compound & symmetry & system & theory & lowest optical-branch frequency at the BZ center (negative for an imaginary mode) [1/cm] \\
\hline
RbPt2S3 & R-3m, rhombohedral & - & MACE-MPA-0 (machine-learned potential) & 33.93 \\
CuPt-ordered InGaP2 & R3m & - & revPBE+D3(BJ) & 58.41 \\
MgGa2GeN4 & I-4, tetragonal & biaxially strained by +1.5% in the (001) plane & PET-OMat-S (machine-learned potential) & 198.2 \\
Ga6P4AsSb & Cm, monoclinic & - & GFN1-xTB (tight binding) & 31.75 \\